First-principles data

| crystal | symmetry | system | method | remark | result |
|---|---|---|---|---|---|
| GdTl9Te6 | I4/m | - | PBEsol+SOC | - | largest local spin magnetic moment μ_spin 6.687 Bohr magnetons; highest atom-resolved orbital moment mL in absolute value 0.098 Bohr magnetons |
| TiTaRu2 | Cmmm | neutral tantalum vacancy (next to 8 Ru, 4 Ta and 2 Ti), 24-atom cell, μi = μi(pure element) | r²SCAN | - | formation energy 1.17 eV |
| ordered Hf0.5Zr1.5N | Amm2 | carbon replacing nitrogen (next to 1 Hf and 5 Zr), site fraction 1/8 | r²SCAN | - | substitution energy 1.88 eV |
| AuAgSb(110) surface | F-43m | film thickness 4.5 Å | PET-MAD-S 1.6 (machine-learned potential) | - | surface energy σ 0.64 J m⁻² |
| titanium tritelluride | P-1 | - | SG4 | - | density of states within about 0.4 eV of the Fermi energy 0.428 states/eV per atom |
| Ni2AuIn(10-10) surface | P6mm | film thickness 10.2 Å | HSE06 | - | density of states within about 0.2 eV of the Fermi energy 0.349 states/eV per atom |
| B2 ScAg(110) surface | Pm-3m | film thickness 14.4 Å | LDA | - | computed Eg 0.00 eV |
| Cd3SeTe2 | Cc | (010) surface, 13.5 Å film | HSE06 | - | ⟨dNN⟩ 2.691 angstrom; height difference between the highest and lowest nuclei in the film 11.83 angstrom; shortest interatomic distance 2.596 angstrom |
| Sr8Ca(110) surface | I4/mmm | film thickness 17.6 Å | GGA-PBEsol | - | surface energy σ 0.39 J m⁻² |
| Nb2WCo9 | P4/mmm | neutral antisite tungsten on the cobalt sublattice (site 1 of 4), 48-atom supercell | GGA-PBEsol | - | density of states within about 0.4 eV of the Fermi energy 0.939 states/eV per atom |
| ordered Cd0.5Zn0.5Te(010) surface | Pmc21 | film thickness 7.7 Å | HSE12s | - | computed Eg 2.46 eV |
| Zr13V2Ni12Al3 | P1 | close pair | GGA-PBEsol | - | density of states within about 0.4 eV of the Fermi energy 0.876 states/eV per atom; spin polarisation near the Fermi level 2.40 %; total magnetic moment per cell 1.993 Bohr magnetons; largest local spin magnetic moment μ_spin 1.782 Bohr magnetons; defect pairing energy (negative when pairing is favourable) 0.015 eV |
| Ga3Al2P2Sb3 | R3m | (11-20) surface, 8.3 Å film | LDA | doubtful: it includes the strain energy of another functional's geometry | surface energy σ 0.66 J m⁻² |
| Ag4Hg3Sn2Se9 | P1 | gallium replacing mercury (site 2 of 3), site fraction 1/6 | mBEEF | - | computed E_gap (HOMO-LUMO) 0.000 eV |
| scheelite hafnium germanate | - | lanthanum replacing hafnium, site fraction 1/4 | HSEsol | - | computed largest energy gap near the Fermi level 4.917 eV; computed E_gap (HOMO-LUMO) 0.409 eV; total magnetic moment per cell 1 Bohr magnetons; largest local spin magnetic moment μ_spin 0.326 Bohr magnetons |
| Au6Ag2Zn3(001) surface | C2/m | film thickness 10.3 Å | r2SCAN+D4+SOC | - | surface energy σ 1.49 J m⁻² |
| BeCd2ZnTe4 | Cm | - | r²SCAN | - | direction-averaged hole mass mh (harmonic mean) 0.308 m0 |
| PtFeO2 | - | (11-20)-oriented film, slab thickness of about 8 Å, indexed in the ordered cell, Fe atoms nearest the surface replaced with Ni | r²SCAN | doubtful: the cells may be in different spin or electronic states, so their differences needn't come from the stated change | net spin moment 0.81 μB per atom |
| Ba2CaRuO6 | I4/m | neutral barium vacancy, 30-atom cell, μi = μi(pure element) | MACE-MPA-0 (machine-learned potential) | not the ground state | formation energy 6.88 eV |
| RhCoZnGa | F-43m | - | HSE06 | - | density of states within about 0.4 eV of the Fermi energy 0.297 states/eV per atom |
| CmCdO2 | P4/mmm | - | HSEsol | doubtful | computed Eg 0.00 eV |
| Heusler MnCo2Si | Fm-3m | magnesium replacing silicon, site fraction 1/8 | GGA-PBEsol | - | substitution energy 2.05 eV |
| LaIrAl | P-62m | - | GGA-PBEsol | - | density of states within about 0.4 eV of the Fermi energy 0.693 states/eV per atom |
| Sc3NiC4 | Immm | - | r2SCAN+rVV10+SOC | - | density of states within about 0.4 eV of the Fermi energy 0.276 states/eV per atom |